ωB97M-V//ωB97X-D3(BJ) predicts that gaseous Fe(CO)3(NH3)⁻ (doublet, anion of: amminetricarbonyliron) (remark: spin-contaminated) has a change in electronic energy from doublet to quartet of 0.32 eV.
PBEsol + dilute-defect thermodynamics predicts that Al3 Ta1 (I4/mmm, tetragonal) (TiAl3-type (D0_22), 0.2 at.% Al-rich) (remark: the same calculation in r2SCAN missed its lab check on diffusion in compounds; a lower path may exist) has a total effective activation energy along c for diffusion by vacancy pairs (divacancies) at 300 °C, formation plus migration of 5.35 eV.
r2SCAN meta-GGA predicts that Sr on Zr's site in monoclinic ZrO2 (P21/c) (charge -2, atom: O with 2 Zr at 1.95 to 2.06 Å and 1 Sr at 2.30 Å, 2.3 Å from the defect) has an O Bader charge q (ground state) of -1.28 e and a Δq_Bader(O) relative to the pristine bulk of 0.02 e.
harmonic transition-state theory on r2SCAN+rVV10//rev-vdW-DF2 gives CHCCC* → CCC* + CH* on Al-terminated θ-CuAl2(001) (remark: the same calculation in rev-vdW-DF2 missed its lab check on barriers; the surface itself rearranges) a base-10 logarithm of the forward reaction rate constant in s⁻¹ at 200 °C of -5.3, a base-10 logarithm of the forward reaction rate constant in s⁻¹ at 300 °C of -2.1, a base-10 logarithm of the forward reaction rate constant in s⁻¹ at 400 °C of 0.2 and a log10(k_rev/s⁻¹) at 300 °C, per site at unit coverages of -0.5.